Simulation summary

RuTa$_{5}$W$_{4}$, (110)-cut slab, about 9 Å thick, with Cu for the outermost Ru
functional: HSE06
computed band gap: 0.00 eV

ZrTa2WC4 (R3m), (11-20) surface, 6.3 Å film
functional: optB88-vdW
DOS within ~0.2 eV of E$_{F}$: 0.451 states/eV per atom